TaOSCl7 in Pnma; r2SCAN+rVV10; E_form: -1.28 eV per atom
IrLuSr3O6 in #167; DFT (r2SCAN); E_form: -2.77 eV per atom